| compound | space group | case | method | result |
|---|---|---|---|---|
| 3C-silicon carbide | No. 216 | - | GFN1-xTB (tight binding) | energy relative to the P3m1 phase -16.78 meV atom⁻¹ |
| L11 PtCu | No. 166 | at 9 GPa | GGA-PBEsol | bulk resistivity × MFP, basal plane 6.403 10⁻¹⁶ Ω m²; out-of-plane (c-axis) ρλ product 14.02 10⁻¹⁶ Ω m² |